r2SCAN predicts that rhombohedral Al2WTi2C4 in R-3m, rhombohedral has a net spin moment of 0.00 Bohr magnetons per atom.

r2SCAN gives the (011) surface of Tm2AlSi2 in Immm a work function of 3.62 eV.

r2SCAN gives a 2H-AlAuO2(10-10) slab in P6_3/mmc, hexagonal (against: TiO2) an ionization energy (IE) calculated with a semilocal XC functional of 5.16 eV and an electron affinity (semilocal DFT) of 4.17 eV.

LDA gives As in Si(001) at −4% strain under H at Δμ = −0.22 eV a surface energy (E_surf) of 0.484 J m-2, a chemical potential at which the surface clears of -1.00 eV, an average surface stress of 1.05 N/m, a distance in μ from phase coexistence of 0.048 eV and a seg. energy of -0.543 eV.

r2SCAN gives a hexagonal Ga3Ta5(10-11) slab in P6_3/mcm, hexagonal a surface energy σ of 2.29 J m-2.

r2SCAN energies of spin-polarised determinants predicts that the neutral VV center in 3C-SiC with a back Sn atom under (−0.2, −0.2, −0.2)% strain has an E(S=0) − E(S=1) of 0.16 eV.

r2SCAN predicts that HfO2: monoclinic HfO2 with 1 O and 2 Ta added, and 2 Hf removed, in charge state +1, structure 02d755 has an energy relative to the starting structure of 0.03 eV.

r2SCAN gives rhombohedral Al6PtGd2Ge4 in R-3m, rhombohedral a ρ of 6.11 g/cm³, a signed distance to the hull of all other phases (positive above) of -3 meV atom⁻¹, an energy of cohesion of 4.55 eV/atom and a density of states at the Fermi level of 0.21 per eV per atom.

r2SCAN gives HfNF in Fddd a shear elastic modulus of 94 GPa and a Young's modulus of 244 GPa.

r2SCAN gives an orthorhombic NiBaGe(1 0 3) slab in Pnma, orthorhombic (spin polarisation off) a work function of 3.04 eV.

r2SCAN+rVV10 gives a tetragonal SrBaSb(0 0 1) slab in I4/mmm, tetragonal a surface energy σ of 0.44 J m-2.

r2SCAN+rVV10 predicts that a tetragonal BiZr3Th(0 0 1) slab in I4/mmm, tetragonal has a surface energy σ of 1.31 J m-2.